DFT results

1. Ba2Mg4BiAs3 (Cm, monoclinic): GGA-PBEsol mean interatomic distance between bismuth and its 4 nearest neighbouring atoms 2.886 Å, mean interatomic distance between arsenic and its 4 nearest neighbouring atoms 2.730 Å